First-principles data

## Pt9Ti2Er [P4/mmm, #123]
r2SCAN results
twice the first moment of the Eliashberg function α²F(ω): 35 meV²
logarithmic average phonon frequency ω_log in r2SCAN: 12.9 meV